[DFT-r2SCAN] EuFCl (space group P4/nmm, No. 129): largest local magnetic moment (spin contribution) = 6.593 μ_B